1. isolated slab with 5 metal-atom layers built from bulk P21/c ZrO2 in the (111) orientation, 3 H2O(ads) per side per cell, cell area 49 Å²: one-shot HSE06 on r2SCAN+rVV10 orbitals and geometries (remark: this method missed its lab check; sensitive to the arrangement of H; the k-mesh can miss a band edge) IP (bulk VBM, average of both sides) 7.47 eV
2. a free-standing (-111) film of 5 cation layers cut from monoclinic (P21/c) Hf0.5Zr0.5O2, Hf and Zr in alternate planes, with 1 NH3 taken up on each face per 44 Å² cell: r2SCAN+rVV10 (remark: not checked against measurements; sensitive to the arrangement of H; the k-mesh can miss a band edge) ionization energy averaged over both surfaces 5.46 eV, E_vac − E_CBM averaged over both faces 1.30 eV, computed band gap (counting any surface states) 4.16 eV
3. a free-standing (11-20) film of 2 cation layers cut from α (corundum, R-3c) Ga2O3, indexed on a 5.0 × 5.0 × 13.4 Å cell, bare: HSE06 on r2SCAN+rVV10 geometries (remark: this method missed its lab check; it may have no barrier to the lower form; only metastable; the k-mesh can miss a band edge) IP (bulk VBM, average of both sides) 9.04 eV
4. polar o-phase (Pca21) HfO2 (010) film with 8 layers of metal ions and vacuum on both sides, polar axis along c, clean surfaces: one-shot HSE06 on r2SCAN+rVV10 orbitals and geometries (remark: this method missed its lab check; the k-mesh can miss a band edge) IP (bulk VBM, average of both sides) 8.58 eV
5. free-standing slab model of the anatase (I41/amd) TiO2 (112) surface containing 6 cation layers, 1 O replaced by 2 Cl apiece on each surface per 29 Å² cell: r2SCAN+rVV10 (remark: the same calculation in HSE06 missed its lab check; the k-mesh can miss a band edge) IP (bulk VBM, average of both sides) 8.82 eV